compound, symmetry, system, theory, remark, result
α-cristobalite SiO2 cut along the (101) plane and hydroxylated to 4.9 Q³ Si–OH groups per nm², -, "etch step (*O)3ZrF + HF(g) → (*O)2ZrF2···*OH (HF adding across the Zr-O back bond; Zr in place of the reacting Si atom), 1.63 nm² cell", r²SCAN+rVV10, "a lower adsorbed state, with the proton already passed, may exist", zero-point contribution to the activation barrier measured from the adsorbed reactant -0.03 eV; zero-point contribution to the adsorption energy of the reactant 0.05 eV
amorphous InGaZnO4 with 6.9 OH per nm², -, "O atom (bonded to C and Si, and to Ga of the surface) of intact adsorbed Si(OEt)4, coverage 0.86 per nm²", r²SCAN ΔSCF on r²SCAN+rVV10 geometries, "its lab check passed, but had no case like this; one small patch, and a learned potential made the glass; the surface is metastable, as it has a lower form; partly dissociated, with a bond stretched by over 18%; a bond of the surface opens", "O 1s core-level binding energy (CLBE, from the surface's pre-adsorption vacuum level, aligned to one measured peak) 536.53 eV; O 1s binding energy shift relative to the substrate peak 1.98 eV; initial-state component of the O 1s binding energy shift with respect to the substrate line 0.82 eV; relaxation contribution to the O 1s chemical shift with respect to the substrate peak 1.16 eV"
Cr single atom on freestanding graphene with a one-hexagon pore whose 6 edge atoms are singly passivated by F, -, -, r²SCAN+rVV10, not checked against measurements; a trap on the path costs more to leave, cross-layer diffusion barrier starting at the landing site 0.65 eV
bare TiN(100), -, "reaction MoOCl4 → MoOCl3* + Cl* at a full inhibitor layer of butanal (bound by butanal → C4H7O* + ½ H2; 5.6 per nm²), less one molecule per cell,, 1.78 nm² cell", r²SCAN+rVV10, "not checked against measurements; from a constrained structure, not a true saddle", "apparent barrier (transition state vs. separated reactants) -2.98 eV; increase in TS energy caused by the inhibitor, relative to the uninhibited surface, each at its best site 2.47 eV"
"NH2/NH-terminated amorphous Si3N4 (4.3 NH2/nm², 4.3 NH/nm²)", -, "reaction [C5H7O2]* + Mo(PhEt)2 → [C5H7O2]Mo(PhEt)* + PhEt (Mo(PhEt)2 = bis(ethylbenzene)molybdenum) at a full inhibitor layer of acetylacetone (enol) (bound by Hacac + NH2* → C5H7O2* + NH3; 3.4 per nm²), 1.16 nm² cell", HSE06-D3(BJ)//r²SCAN+rVV10, "not checked against measurements; from a constrained structure, not a true saddle; its edge-sharing tetrahedra may be unusually reactive; one patch of a glass that a learned potential made; the products lie above the transition state; the slab has a lower form", apparent barrier (transition state vs. separated reactants) 1.24 eV
bare Ru(0001), -, "O atom (in C5H7CuO2; bonded to C, and to Ru of the surface) of the adsorbed product of the step Cu(acac)2 → Cu(acac)* + acac*, coverage 0.99 per nm²", r²SCAN ΔSCF on r²SCAN+rVV10 geometries, not checked against measurements; the product may have lower forms, "O 1s binding energy shift relative to O bonded to 2 H in gas-phase H2O, with the work function of the adsorbate-free surface added -4.08 eV; O 1s binding-energy shift excluding final-state relaxation, with the pre-adsorption surface work function added (reference: O bonded to 2 H in gas-phase H2O) 1.16 eV; core-hole screening part of ΔE_B(O 1s) relative to O coordinated by 2 H in H2O(g), with the adsorbate-free work function Φ added -5.24 eV"
"C2H6 on F-terminated monoclinic HfO2(-111), 18.3 F per nm²", -, "coverage 0.76 per nm², intact", rev-vdW-DF2//r²SCAN+rVV10, "not checked against measurements; the surface is metastable, as it has a lower form", adsorbate binding energy E_b (more negative = stronger binding) -0.19 eV
4H-SiC, -, "substitutional chlorine on the carbon site adjacent to hydrogen in an interstitial position (Cl_{C}–H_{i}), 4H polytype, charge +1, C1 symmetry, local vibrational mode: the 2nd highest of 3, a bend or wag of H across its bond to Si", DFT (r2SCAN), -, "deuterium isotopic shift Δν in the harmonic approximation (D substituted for the defect H) -360.6 1/cm; ν(H)/ν(D) (harmonic, H → D at the defect) 1.347"
a-Al2O3 (7.2 OH/nm²), -, "inhibitor layer of pyrrole (bound by pyrrole + OH* → C4H4N* + H2O), 1.11 nm² cell", ωB97M-V//r²SCAN+rVV10, r2SCAN+rVV10 missed its lab check on layers' densities and losses; one patch of a glass that a learned potential made; sensitive to the site; the slab has a lower form; this layer may not form, "saturation density of molecules, until sites are exhausted or further molecules bind over 0.6 eV more weakly than the first 2.7 molecules per nm²"
"Si-substituted Pca2₁ HfO2, 6.25% of cation sites", -, "(001) film at -3% biaxial strain, one quasi-random Hf30Si2O64 cell, uniform polarization reversal with oxygen crossing the cation planes, through Pbcm", DFT-LDA, not checked against measurements, "energy barrier to polarisation reversal, ΔE_b 131.5 meV per formula unit; end-point energy difference of the switching path (final minus initial) at fixed dopant arrangement 0.4 meV per formula unit; P_sp (half the switching charge along c) 74.1 μC cm⁻²"
vapor-phase HfF(NH2) splitting into neutral HfF and NH2 fragments, -, -, PBE0-D3(BJ)//ωB97X-D3(BJ), not checked against measurements; the spin-orbit correction may lower a closed shell slightly too much, BDE at 0 K 4.32 eV
YMg4Cu, Cmmm, "r2SCAN structure, axes c < a < b", LAK + Boltzmann transport with a constant mean free path, not checked against measurements, "transverse orbital magnetoresistance ratio averaged over three axes for field times mean free path of 100 T nm 8.0 %; transverse orbital magnetoresistance ratio averaged over three axes for field times mean free path of 1000 T nm 100 %; longitudinal orbital MR ratio [ρ(B) − ρ(0)]/ρ(0) at Bℓ = 100 T nm, three-axis mean 4.2 %; longitudinal orbital MR ratio [ρ(B) − ρ(0)]/ρ(0) at Bℓ = 1000 T nm, three-axis mean 37 %"
hydroxylated m-ZrO2(-111) surface (4.5 bridging OH/nm²), -, "reaction Zr(NMe2)4 → Zr(NMe2)3* + NMe2* (Zr(NMe2)4 = tetrakis(dimethylamido)zirconium) at a full inhibitor layer of (dimethylamino)trimethylsilane (bound by SiMe3(NMe2) + H* → SiC3H9* + C2H7N; 3.0 per nm²), less one molecule per cell,, 1.33 nm² cell", optB88-vdW//r²SCAN+rVV10, not checked against measurements; other bonds change too, "final-state energy with products adsorbed, relative to reactants at infinite separation -1.68 eV"
"Br-covered Si(100) at 1.7 Br atoms/nm², starting from the clean p(2×2) buckled-dimer surface", -, "reaction Br(g) → Br(surface), 1.18 nm² cell", rev-vdW-DF2//r²SCAN+rVV10, r2SCAN+rVV10 missed its lab check on metals, average ΔE of reaction over the coverage range from zero to the present coverage -3.49 eV
decomposition of adsorbed CH3CH to adsorbed CH3C and adsorbed H on the silicon-terminated (10-11) face of hexagonal MoSi2, -, -, rev-vdW-DF2, -, "C–H distance in the transition state, breaking bond 1.58 angstrom; ν_imag of the transition state (magnitude, slab frozen) 994 1/cm; Q_ads^TS (Bader, net) -1.44 e; zero-point energy contribution to the forward activation barrier -0.15 eV"
aqueous hydrolysis of the Si-O bond of Si(NH2)2(OH)-OSiH3 (SiON cluster model) assisted by H3PO4, -, "3 further explicit waters, etchant at 1 mol/L, associative path", ωB97M-V/C-PCM//B3LYP-D4, this method missed its lab check, "G_rel of the reactant complex (RC) at 25 °C, with the infinitely separated reactants set to zero -1.7 kJ/mol; relative Gibbs energy of intermediate 1 (adduct, 25 °C, separated reactants = 0) -26.8 kJ/mol; ΔG of TS2 vs. separated reactants (H transfer, 25 °C) 1.0 kJ/mol; Gibbs free energy change from the separated reactants to the second intermediate, an adduct, at 25 °C -53.0 kJ/mol; free-energy change at 25 °C on going from the isolated reactants to the third transition state (formation of the Si-O bond) -18.4 kJ/mol; ΔG(INT3, adduct) vs. separated reactants at 25 °C -41.2 kJ/mol"
a-Ga-Zn-O (Ga:Zn = 2:1) containing an H_i defect, -, 168-atom sample no. 8, r²SCAN + transition-state theory, a learned potential made the glass; not checked against measurements, "kinetic isotope effect for diffusion, D_H/D_D, at 100 °C 2.7; kinetic isotope effect for diffusion, D_H/D_D, at 200 °C 1.9; kinetic isotope effect for diffusion, D_H/D_D, at 300 °C 1.6; kinetic isotope effect for diffusion, D_H/D_D, at 400 °C 1.5"
"W (110), bare", -, "reaction MoCl5 → MoCl4* + Cl* at a full inhibitor layer of 1,2-ethanedithiol (bound by ethanedithiol → C2H4* + 2 S* + H2; 2.0 per nm²), 1.48 nm² cell", r²SCAN+rVV10, "not checked against measurements; the inhibitors move aside, over an unknown barrier", "final-state energy with products adsorbed, relative to reactants at infinite separation -3.04 eV"
reaction Mo(CH2CHCH2)Cp(CO)2* + H* → MoCp(CO)2* + CH3CHCH2* on Mo(110) precovered with 11.4 H per nm², -, 1.75 nm² cell, harmonic transition-state theory on optB88-vdW//rev-vdW-DF2, "the same calculation in rev-vdW-DF2 missed its lab check on clean surfaces' barriers; an adsorbed state may be short-lived; the path may rise further; only an estimate, as no saddle converged; may be too fast, as any rise to the separated fragments isn't counted", "200 °C forward rate constant per site at unit coverages, log10(k/s⁻¹) -10.6; 300 °C forward rate constant per site at unit coverages, log10(k/s⁻¹) -6.2; 400 °C forward rate constant per site at unit coverages, log10(k/s⁻¹) -3.0"
pristine RuAl(110), -, "surface Al atom (bonded to 6 Ru and 3 Al, and to 2 Si of the adsorbate; level with the adsorbate-free surface's top heavy atom) beside reacted trisilylamine (split into H4NSi3 (on Al and Ru) and 5 × H (on Ru)), coverage 1.00 per nm²", RPBE ΔSCF on r²SCAN+rVV10 geometries, "its lab check passed, but had no case like this; its calibration, in a metal, may not carry over; other products may be lower", binding energy E_b of the aluminum 2p3/2 level with respect to the Fermi energy after calibration to one experimental line 72.25 eV
gaseous Si(NHtBu), -, name: (tert-butylamido)silicon, CCSD(T)//ωB97X-D3(BJ), not checked against measurements; a ground state's spin is unsure; the ion is at best metastable, EA_adiab 0.08 eV; vertical detachment energy (VDE) of the anion 0.31 eV
wurtzite AlN with Mg on 25% of the cation sites and Ti on 25% of the cation sites, -, "stress-free, one quasi-random Al24Mg12Ti12N48 cell, single domain", DFT-LDA, the same calculation in r2SCAN+rVV10 missed its lab check, "piezoelectric modulus d33 25.4 pm/V; piezoelectric modulus d31 -9.1 pm/V; piezoelectric modulus d15 -2.5 pm/V; effective d33,f of a film clamped by its substrate, along c 12.67 pm/V"
anatase-phase TiO2, -, "(112) film at +2% biaxial strain, space group C2/c, the ideal anatase cell's axes a ≤ b", r²SCAN+rVV10, this method missed its lab check; r2SCAN+rVV10 missed a lab check of how strain shifts anatase's soft mode, soft TO mode frequency for E ∥ a 226 1/cm; frequency of the b-polarised soft phonon 226 1/cm; wavenumber of the soft transverse optical phonon polarised along c 328 1/cm; fraction of the a-axis ionic permittivity due to the soft mode 0.47; fraction of the b-axis ionic permittivity due to the soft mode 0.47; relative contribution of the soft mode to the lattice dielectric constant along c 0.95
TiN(001)/monoclinic HfO2(010)/TiN(001) capacitor, -, Hf atom (bonded to 4 O at 1.94 to 2.08 Å and 1 F at 2.06 Å; bonded to the added F; 3.4 Å into the monoclinic HfO2(010) from the electrode's outer plane) at interstitial F (2.0 Å into the monoclinic HfO2(010) from the electrode's outer plane) in a stack, r²SCAN ΔSCF, "atoms' shifts narrowly missed their lab check; one small model of the interface; the stack has a lower, rebuilt form; includes a wider rearrangement of the stack; atoms move off their sites; a final state screened by an electron from the metal, up to 1 eV under the poorly screened one; the oxide's binding energies are probably too high", Fermi-referenced Hf 4f binding energy of the solid minus the vacuum-referenced value for HfF4 gas -7.96 eV